Simulation summary

r2SCAN gives Sr4BiV6MoO22 (P1) a ΔE_f of -2.73 eV per atom.
the study of a defect (r²SCAN, against HSE06's band edges) predicts that a vanadium atom occupying a gallium lattice site in GaGeO3 (No. 162) has an E_form (mid-gap Fermi level, growth conditions favoring the defect) of 0.15 eV.